At the PBEsol level, H_{N} in β-Si3N4 (space group P6_3/m) (2c position of the N sublattice (on the triad axis), uncharged defect, H displaced from the site on relaxation) (remark: its small supercell probably lowers the symmetry; rough, as an atom is too loosely held to be harmonic) shows an on-site spring constant k_min of hydrogen in the most compliant direction of 1.4 eV/Å², an intermediate principal value of the onsite force-constant tensor Φii of the hydrogen atom of 2.6 eV/Å² and an on-site spring constant k_max of hydrogen in the direction of greatest stiffness of 21.7 eV/Å².
According to rev-vdW-DF2//r²SCAN+rVV10, the etch step *InF + *O + HF(g) + H2O(g) → *InF-F + *O-H + H2O(g) (HF splitting its H-F bond over InF and O, with H2O as the proton's relay) on fluorine-modified bixbyite In2O3(111) with bridging fluorine at an areal density of 3.4 atoms/nm² (at a site with one In that starts bonded to O at 2.15, O at 2.16, O at 2.20, O at 2.25, O at 2.27 and F at 2.28 Å, 1.78 nm² cell) (remark: not checked against measurements) has a total adsorption energy of the two co-adsorbed reactants (negative for exothermic adsorption) of -1.98 eV.
At the HSE06 level, dysprosium-doped wurtzite GaN (25% of cation sites) (cell and ions relaxed to zero stress, single Ga36Dy12N48 SQS cell) (remark: the same calculation in r2SCAN+rVV10 missed its lab check) shows an ordinary component of the high-frequency dielectric tensor, E ⊥ c of 5.55 and an electronic contribution-only relative permittivity ε∞,33, 3 ∥ c of 5.62.
At the PBE0-D3(BJ)/SMD//B3LYP-D4 level, the aqueous cleavage of the Si-H bond of Si(OH)-H on an edge of a ten-atom cage cut from silicon and capped with H, as on a (100) face (a cluster model of silicon) by HF (3 additional explicit H₂O, etchant at 1 mol L⁻¹, alternative pathway (associative) rather than the lowest found) (remark: this method missed its lab check) shows a Gibbs free energy barrier at 25 °C (largest rise from the reactants or any preceding minimum) of 71.7 kJ mol⁻¹.
According to PBEsol ΔSCF on r²SCAN+rVV10 geometries, a C atom (bonded to 3 H and Si; one of 3 alike) of gaseous methoxytrimethylsilane (SiMe3(OMe)) (one molecule in free space) has a C 1s ionization potential (IP, relative to vacuum, aligned to one experimental line) of 289.88 eV and a C 1s XPS peak shift in binding energy, referenced to C with 4 bonded H neighbours in CH4 vapour of -0.96 eV.
At the r²SCAN+rVV10 level, the reaction Mg (adatom) + Al (top layer) → Mg (top layer) + Al (adatom) (an adatom's exchange into the top layer) on clean AlN(11-20) (1.07 nm² cell) (remark: not checked against measurements) shows an energy barrier of 1.54 eV and an activation energy of the reverse reaction of 0.94 eV.
According to r²SCAN + Landauer transport, Zn in fcc Cu (at the Σ3 (112)[1-10] STGB) (occupying Cu lattice sites, 1.6 solutes per nm²) (remark: this method missed its lab check on pure metals' clean boundaries; may not be converged) has an increase in resistance-area product over the clean boundary of 0.005 fΩ m², a resistance-area product of 0.110 fΩ m², an average reflection probability R of 11.1 % and a Landauer conductance per unit area of 1.002 ×10¹⁵ S/m².
According to ωB97M-V//ωB97X-D3(BJ), the gas-phase dissociative ionization e⁻ + BH2(OiPr) → BH(OiPr) + H⁺ + 2 e⁻ (remark: not checked against measurements) has a thermodynamic threshold energy at 0 K of 17.91 eV.